1. NiMg2Sc2 (001) surface (I4/mmm), spin-restricted: r²SCAN+rVV10 work function 3.31 eV
2. AsTeS2 (P1): vdW-DF-cx net moment 0.00 μB per atom
3. Bi2O2(SO3) (P1), (20-1) surface: r2SCAN meta-GGA surface energy 0.41 J/m²
4. Sc5Ge2Te2 (Cmce): r2SCAN meta-GGA energy of formation -1.10 eV per atom